Calculated properties

At the harmonic transition-state theory on RPBE//rev-vdW-DF2 level, the reaction NH3* → NH2* + H* on Ru(0001) precovered with 1.3 dmbd per nm² (1.59 nm² cell, dmbd: 2,3-dimethylbutadiene) shows a log10 of the rate constant of the forward reaction in s⁻¹ at 200 °C of 1.1, a log10 of the rate constant of the forward reaction in s⁻¹ at 300 °C of 3.1, a log10 of the rate constant of the forward reaction in s⁻¹ at 400 °C of 4.6 and a log10 of the site-normalized backward rate constant in s⁻¹ at unit coverages, 300 °C of 2.4. At the harmonic transition-state theory on optB88-vdW//rev-vdW-DF2 level, the reaction acac* → CH3C(CH)O* + CH3CO* on Mo(110) (acac: acetylacetonate) (remark: the same calculation in rev-vdW-DF2 missed its lab check on barriers) shows a log10 of the rate constant of the forward reaction in s⁻¹ at 200 °C of 8.1, a log10 of the rate constant of the forward reaction in s⁻¹ at 300 °C of 9.0, a log10 of the rate constant of the forward reaction in s⁻¹ at 400 °C of 9.6 and a log10 of the site-normalized backward rate constant in s⁻¹ at unit coverages, 300 °C of 4.7.